Computed values

the relaxation of a second structure type (r²SCAN) gives rhombohedral Ir1 Rb1 S2 [R-3m] a DFT band gap in the chalcopyrite structure of 0.00 eV.
the relaxation of a second structure type (r²SCAN) predicts that rhombohedral N2 Nb1 Sc1 [R-3m] has a DFT band gap in the chalcopyrite structure of 0.00 eV.